DFT results

splitting of surface-bound C2H4 into surface-bound CH2CH and H on the Al/Ni-terminated (110) face of NiAl already carrying 6.4 Al(CH3) adsorbates per square nanometer, A = 0.94 nm²
functional: optB88-vdW//rev-vdW-DF2
remark: the same calculation in rev-vdW-DF2 missed its lab check on clean surfaces' barriers; the layer rearranges into a higher form than its reference, and a lower one may exist; only an estimate, as no saddle converged
activation energy from the adsorbed reactant: 1.58 eV
reverse barrier height, Eb,rev, from products at infinite separation on the surface: 0.69 eV
apparent activation energy relative to the gas-phase reactant: 1.37 eV

CH3C(CH2)CHC(CH3)CH2O(ads) → CH3C(CH)CHC(CH3)CH2O(ads) + H(ads) on the Ru(0001) surface
functional: rev-vdW-DF2
remark: this method missed its lab check
activation energy from the adsorbed reactant: 0.38 eV